rhombohedral LaCr2AlO6 (R3) | HSEsol (remark: not the ground state) | calculated band-gap energy: 3.91 eV
Ir7Ni2 (P-31m) | MACE-MPA-0 (machine-learned potential) | average volume per atom: 13.8 Å³ per atom
tetragonal CoNi8 (I4/mmm) | HSE06 | calculated band-gap energy: 0.00 eV
monoclinic C5H10F6N2O4Se2 (P21/c) | SevenNet-0+D3(BJ) (machine-learned potential) | heat of formation: -0.62 eV/atom
tetragonal V7Rh (I4/mmm) | MACE-MPA-0 (machine-learned potential) | c44: 49.35 GPa | Poisson's ratio (Hill): 0.370 | polycrystalline longitudinal elastic wave velocity vl: 6.336 km s⁻¹ | transverse wave speed cT in a polycrystalline solid: 2.877 km s⁻¹ | Debye characteristic temperature from elastic data: 406.2 K
trigonal Hf2Mn4Al3 (P-3m1) | PET-OMat-S (machine-learned potential) | c44: 48.12 GPa | Poisson's ratio (Hill): 0.314 | polycrystalline longitudinal elastic wave velocity vl: 5.172 km s⁻¹ | transverse wave speed cT in a polycrystalline solid: 2.693 km s⁻¹ | Debye characteristic temperature from elastic data: 370.1 K
orthorhombic CdCu3S3Se (Pmm2) | LDA | calculated band-gap energy: 0.00 eV
tetragonal Mg2Sc2Hf (I4/mmm) | PET-MAD-S 1.6 (machine-learned potential) (remark: without LO-TO splitting) | maximum zone-center phonon frequency (no LO-TO splitting): 246 1/cm
trigonal Ti3S2Te4 (P3m1) | vdW-DF-C09 | calculated band-gap energy: 0.00 eV
HfTa2Ge2 (P4/mbm), -2% uniaxial strain along [110] | r2SCAN | average Poisson strain: 0.566 %
orthorhombic CCl2F3I (Cmce) | Hartree-Fock | calculated band-gap energy: 10.42 eV
rhombohedral Si5CSn4 (R3m) | r2SCAN | unit-cell parameter a: 4.040 Å | lattice parameter c: 49.86 Å | density: 4.434 g/cm³ | average nearest-neighbor distance ⟨dNN⟩: 2.407 Å | shortest C–neighbor distance in the first coordination shell: 2.211 Å | longest C–X distance (X = first-shell neighbor): 2.413 Å
monoclinic ordered Cd0.6Mg0.4S0.2Te0.8 (Cm) | HSE06 (remark: doubtful: the result may have an error that comes from the set-up or the analysis) | d_avg (Mg site to first-shell neighbours): 2.716 Å
cubic Mg6TiO8 (Fm-3m), ε = +2% along [001], all other strain components zero | r2SCAN | hole eff. mass (directional harmonic avg.): 1.954 mₑ | E_strained − E_unstrained: 3.030 meV atom⁻¹ | σ (uniaxial, tension positive): 4.695 GPa
monoclinic ordered Sr2Mg0.5Zn0.5Sb2 (Cm), (001) in-plane biaxial strain of +1.5% | r2SCANh | calculated band-gap energy: 1.29 eV
rhombohedral Mg3Sc2O6 (R3m) | LAK | calculated band-gap energy: 3.11 eV